First-principles data

* atomic N adsorbed on Rh(211): rev-vdW-DF2 (remark: this method missed its lab check) formation energy ΔEf with respect to gaseous NH3 and H2 0.19 eV
* N vacancy near the Si3N4/polar-GaN interfaces, GaN(0001)/a-Si3N4, Ga face, interface 1, 5.5 Å into a-Si3N4, site coordinated by 3 Si, Fermi energy at the GaN valence-band edge, vs. N2 molecules: HSE06 (remark: one site in one model; includes a wider rearrangement of the stack; the defect moves or rebonds away from this site; not converged with the cell's size; not checked against measurements) defect formation energy in charge state -1 4.49 eV
* fluorine interstitial defect in a-In-Ga-O, In/Ga = 1/1, site of a three-coordinate fluoride anion at charge -1, F bound to two In atoms at 2.17 and 2.62 Å and one Ga at 2.24 Å, Fermi energy at the conduction band edge, with respect to ½F2: HSE06 (relaxed in HSE06) (remark: a learned potential made the glass; not checked against measurements; one site in one model; includes a lasting rearrangement of the glass) formation energy in charge state -1 -2.94 eV
* F interstitial in 3:1:1 (In:Ga:Zn) amorphous In-Ga-Zn oxide, at a site where it rests at charge -1 as a fluoride ion, with F bonded to Ga at 1.95 Å, Zn at 2.12 Å, In at 2.25 Å, Fermi level at the conduction band minimum, against ½F2: HSE06 (remark: a learned potential made the glass; not checked against measurements; one site in one model; includes a lasting rearrangement of the glass) formation energy in charge state -1 -2.90 eV
* F interstitial in 2:3:1 (In:Ga:Zn) amorphous In-Ga-Zn oxide, at a site where it rests at charge -1 as a fluoride ion, with F bonded to In at 2.21 Å, In at 2.23 Å, In at 2.44 Å, In at 2.46 Å, Fermi level at the conduction band minimum, against ½F2: HSE06 (relaxed in HSE06) (remark: a learned potential made the glass; not checked against measurements; one site in one model) formation energy in charge state -1 -2.93 eV
* CHNH on the Al-terminated (100) surface of RuAl: optB88-vdW//rev-vdW-DF2 (remark: the same calculation in rev-vdW-DF2 missed its lab check) energy of formation from CH4(g), NH3(g) and H2(g) 1.00 eV
* AlH3Cl adsorbed at the Al-terminated γ-TiAl(110) surface: optB88-vdW//rev-vdW-DF2 (remark: the same calculation in rev-vdW-DF2 missed its lab check; a bond is so stretched that an adsorbate may be little more than its pieces) formation energy referenced to solid Al and gas-phase HCl and H2 -2.73 eV
* adsorbed CCO on Ru(0001): rev-vdW-DF2 (remark: this method missed its lab check) energy of formation from CH4(g), H2O(g) and H2(g) 2.46 eV
* atomic C adsorbed on Si-terminated HfSi(210) (axes b < c < a): RPBE//rev-vdW-DF2 (remark: the same calculation in rev-vdW-DF2 missed its lab check; the surface itself rearranges) formation energy ΔEf with respect to gaseous CH4 and H2 2.79 eV
* O vacancy near where Al2O3 meets the (0001) face of 4H-SiC, 4.3 Å into the amorphous Al2O3 from interface 2, the C face, (000-1), of 4H-SiC against Al2O3, at a site bonded to 3 Al, Fermi level at the VBM of 4H-SiC, against O2 molecules: HSE06 (remark: one site in one model; not checked against measurements) defect formation energy in charge state +1 3.97 eV, defect formation energy in charge state 0 5.44 eV
* interstitial H near the a-ZrO2/a-Al2O3 interface, 1.7 Å from interface 1 in a-Al2O3, bonded to 1 O for q = +1 and to 1 Al for q = -1, EF at the VBM of a-ZrO2, relative to H2 molecules: HSE06 (remark: one site in one model; the H stays a proton, with its electrons on the stack's own atoms; not checked against measurements) defect formation energy in charge state 0 1.36 eV
* CH3CHCH* on Si-terminated C54-TiSi2(111): rev-vdW-DF2 (remark: this method missed its lab check) formation energy ΔEf with respect to gaseous CH4 and H2 2.34 eV
* MoO(NH3)Cl3 adsorbed on the Mo/N-terminated (001) surface of β-Mo2N: RPBE//rev-vdW-DF2 (remark: the same calculation in rev-vdW-DF2 missed its lab check) formation energy referenced to solid Mo and gas-phase HCl, NH3, H2O and H2 -5.03 eV
* self-adatom on bcc W(310), larger simulation cell, 156 sites, ideal bulk termination: RPBE (remark: not checked against measurements) energy of formation relative to the bulk 0.23 eV
* CH3N adsorbed on δ-Ni2Si(100) (b < a < c setting) with Ni termination: RPBE//rev-vdW-DF2 (remark: the same calculation in rev-vdW-DF2 missed its lab check) energy of formation from CH4(g), NH3(g) and H2(g) 1.54 eV
* CH3NC(CH2)NCH3 on the Si-terminated (111) surface of NiSi2: RPBE//rev-vdW-DF2 (remark: the same calculation in rev-vdW-DF2 missed its lab check) energy of formation from CH4(g), NH3(g) and H2(g) 5.56 eV
* missing O atom near the interface of amorphous Al2O3 with amorphous SiO2, 5.2 Å into a-Al2O3 from interface 1, 4 Al neighbors, EF = E_VBM(a-Al2O3), O2 molecule reference: r2SCAN (remark: one site in one model; not converged with the cell's size; not checked against measurements) defect formation energy in charge state -2 15.53 eV
* adsorbed CHC(O)O on Ir(211): optB88-vdW//rev-vdW-DF2 (remark: the same calculation in rev-vdW-DF2 missed its lab check) energy of formation from CH4(g), H2O(g) and H2(g) 2.33 eV
* MoO2(acac)/Mo(321), acac: acetylacetonate: RPBE//rev-vdW-DF2 (remark: the same calculation in rev-vdW-DF2 missed its lab check) formation energy referenced to solid Mo and gas-phase CH4, H2O and H2 2.85 eV
* SiF/NiSi(010) (Ni/Si-terminated, axis convention b < a < c): rev-vdW-DF2 (remark: this method missed its lab check) energy of formation from HF(g), SiH4(g) and H2(g) -2.10 eV
* F on O's site in amorphous InGaZnO4 of low density (5.24 g/cm³), at an O site originally bonded to Zn at 1.99 Å, Zn at 2.00 Å, In at 2.05 Å, In at 2.16 Å, Fermi level at the conduction band minimum, against ½F2 and ½O2: DD-PBE0 (remark: a learned potential made the glass; not checked against measurements; one site in one model) formation energy in charge state +1 0.00 eV
* water interstitial (H2O or 2 OH) in amorphous In-Ga-Zn oxide of atomic ratio In:Ga:Zn = 1:2:1, mean over sites beside voids, Fermi level at the conduction band minimum, against water vapour: HSE06 (remark: a learned potential made the glass; not checked against measurements, and a related check on crystals missed; without dispersion) formation energy (charge 0, as two hydroxyls) -0.92 eV, formation energy (charge 0, as a whole molecule) -0.40 eV
* one N atom replacing one O atom in amorphous In-Zn oxide (In:Zn atomic ratio 1:3), O site with original O–Zn bond lengths of 1.92, 1.96, 1.99 and 2.02 Å, EF at the CBM, referenced to ½N2 and ½O2: HISS (remark: a learned potential made the glass; not checked against measurements, and a related check on crystals missed; one site in one model) formation energy in charge state +1 5.45 eV, formation energy in charge state -1 4.31 eV
* cyclo[CCHCHCHCH] adsorbed on Si-terminated ZrSi2(021) (axes c < a < b): RPBE//rev-vdW-DF2 (remark: the same calculation in rev-vdW-DF2 missed its lab check) formation energy ΔEf with respect to gaseous CH4 and H2 6.58 eV
* SiFI adsorbed on the Si-terminated (112) surface of tetragonal WSi2: RPBE//rev-vdW-DF2 (remark: the same calculation in rev-vdW-DF2 missed its lab check) reaction energy of formation from gaseous HF, SiH4, HI and H2 -1.90 eV
* one F atom replacing one O atom in amorphous In-Zn oxide (In:Zn atomic ratio 5:1), for EF at the conduction band minimum and ½F2 and ½O2 reservoirs, at the oxygen site formerly bound to indium at 2.10, 2.11 and 2.15 Å: DD-PBE0 (remark: a learned potential made the glass; not checked against measurements; one site in one model; may include the glass's own relaxation) formation energy in charge state +1 -1.33 eV
* N on O's site in amorphous In-Ga oxide (In:Ga = 1:5), at an O site originally bonded to Ga at 1.80 Å, Ga at 1.85 Å, Ga at 1.95 Å, Fermi level at the conduction band minimum, against ½N2 and ½O2: HSE06 (remark: a learned potential made the glass; not checked against measurements, and a related check on crystals missed; a single hole may be bound too weakly; one site in one model) formation energy in charge state 0 4.82 eV
* CCHCHCHCHC* on Si-terminated TiSi(210) (cell axes b < c < a): r²SCAN+rVV10//rev-vdW-DF2 (remark: the same calculation in rev-vdW-DF2 missed its lab check) formation energy ΔEf with respect to gaseous CH4 and H2 7.58 eV
* Rh(CH3C(CH2)CH3)Cl2 on Al/Rh-terminated RhAl(110): rev-vdW-DF2 (remark: this method missed its lab check; some starts fell apart, so it may be short-lived) formation energy referenced to solid Rh and gas-phase CH4, HCl and H2 0.95 eV
* cyclo-[CH2CH2CH2CH2CH] on Si-terminated TaSi2(10-12): optB88-vdW//rev-vdW-DF2 (remark: the same calculation in rev-vdW-DF2 missed its lab check) formation energy ΔEf with respect to gaseous CH4 and H2 3.17 eV
* atomic Cu adsorbed on Al-terminated θ-CuAl2(001) precovered with 3.4 CH3CH(CH2)CH3 per nm², surface cell area 1.46 nm²: optB88-vdW//rev-vdW-DF2 (remark: the same calculation in rev-vdW-DF2 missed its lab check on clean surfaces; the surface itself rearranges) ΔEf (reference: Cu(s)) -0.21 eV, ΔE_ads relative to the clean surface (positive = weaker adsorption) -0.58 eV
* fluorine-on-oxygen substitutional defect in amorphous indium-gallium-zinc oxide (In:Ga:Zn molar ratio of 3:1:2), O site coordinated by one Ga (1.88 Å), one Zn (2.01 Å) and two In (2.10, 2.16 Å) in the pristine host, Fermi level at CBM, relative to ½F2 and ½O2: HSE06 (relaxed in HSE06) (remark: a learned potential made the glass; not checked against measurements; one site in one model; may include the glass's own relaxation) formation energy in charge state +1 -0.77 eV